Calculated properties

An H atom (neighbours Ga at 1.72 Å (which has 3 O), Ga at 1.74 Å (3 O); nearest O at 2.70 and 2.71 Å) at an O vacancy holding two H (charge +2; as one H on metal and a hydroxyl; the missing O was bonded to 2 Ga and 2 Zn; nearest metals Ga at 1.8 Å, Ga at 1.9 Å, Zn at 2.6 Å, Zn at 3.4 Å and Zn at 3.6 Å) in InGaZnO<sub>4</sub> in a low-density amorphous state at 5.24 g/cm³ was studied in DFT (r2SCAN) (remark: such values missed their lab check, which had only other elements; a learned potential made the glass; includes a lasting rearrangement of the glass), where its C_Q (e²qQ/h) of ²H equals 0.076 MHz and its quadrupolar asymmetry equals 0.13.